{"formula": "InSbSeTe2", "sg": "R3m", "xc": "PBE+D3(BJ)", "elastic tensor component C44 [GPa]": 5.92, "νH": 0.365}
{"formula": "InBP2", "sg": "R3m", "xc": "PET-MAD-S 1.6 (machine-learned potential)", "elastic tensor component C44 [GPa]": 49.13, "νH": 0.264, "empirical-model Hv [GPa]": 7.476, "polycrystalline longitudinal elastic wave velocity vl [km/s]": 5.998, "S-wave velocity of the polycrystalline material [km/s]": 3.398, "Debye temperature from elastic constants [K]": 428.0}
{"formula": "ordered InP0.5Sb0.5", "sg": "R-3m", "xc": "MACE-MPA-0 (machine-learned potential)", "elastic tensor component C44 [GPa]": 34.90, "νH": 0.324, "polycrystalline longitudinal elastic wave velocity vl [km/s]": 3.635, "S-wave velocity of the polycrystalline material [km/s]": 1.856, "Debye temperature from elastic constants [K]": 211.9}
{"formula": "TiCrC2", "sg": "R-3m", "xc": "PET-OMat-S (machine-learned potential)", "elastic tensor component C44 [GPa]": 186.0, "νH": 0.210, "polycrystalline longitudinal elastic wave velocity vl [km/s]": 9.053, "S-wave velocity of the polycrystalline material [km/s]": 5.482, "Debye temperature from elastic constants [K]": 858.0}